DFT results

(CH3)2NNH2* dissociation to CH3N(CH2)NH2* and H* on the Mo(110) surface at a Cp precoverage of 2.3 nm⁻² (supercell area of 1.75 nm²) was studied in harmonic transition-state theory on RPBE//rev-vdW-DF2 (remark: may be too fast, as any rise to the separated fragments isn't counted; the reactant is unbound in this method, so this means little), where its log10 of the forward rate constant in s⁻¹ at 200 °C equals 6.5, its log10 of the forward rate constant in s⁻¹ at 300 °C equals 7.5 and its log10 of the forward rate constant in s⁻¹ at 400 °C equals 8.3.
the elementary step CH3CH2CH2CH2* + * → CH3CH2CH2CH* + H* on Rh(100) was studied in harmonic transition-state theory on r²SCAN+rVV10//rev-vdW-DF2 (remark: the same calculation in rev-vdW-DF2 missed its lab check on barriers), where its log10 of the forward rate constant in s⁻¹ at 200 °C equals 10.9, its log10 of the forward rate constant in s⁻¹ at 300 °C equals 11.3, its log10 of the forward rate constant in s⁻¹ at 400 °C equals 11.6 and its log₁₀(k_−1/s⁻¹), reverse step, per site with θ = 1 for each reacting adsorbate, T = 300 °C equals 6.5.
Within harmonic transition-state theory on RPBE//rev-vdW-DF2, the reaction Ir(EtCp)(chd)* → Ir(cyclo[CH2CHCHCHCHCH])(EtCp)* + H* on Ir(111) precovered with 3.7 NH per nm² (1.61 nm² cell, chd: 1,3-cyclohexadiene) (remark: the layer has a lower arrangement that the search missed; the search may have missed a lower arrangement of the layer; may be too fast, as any rise to the separated fragments isn't counted; the reactant is unbound in this method, so this means little) is found to have a log10 of the forward rate constant in s⁻¹ at 200 °C of 0.5, a log10 of the forward rate constant in s⁻¹ at 300 °C of 2.7 and a log10 of the forward rate constant in s⁻¹ at 400 °C of 4.3.
Within harmonic transition-state theory on optB88-vdW//rev-vdW-DF2, HCHO(ads) → HCO(ads) + H(ads) on Ru(0001) at a CH2CHCHCH2 precoverage of 2.0 nm⁻² (supercell area of 1.02 nm²) (remark: the same calculation in rev-vdW-DF2 missed its lab check on clean surfaces' barriers) is found to have a log10 of the forward rate constant in s⁻¹ at 200 °C of 11.2, a log10 of the forward rate constant in s⁻¹ at 300 °C of 11.5 and a log10 of the forward rate constant in s⁻¹ at 400 °C of 11.8.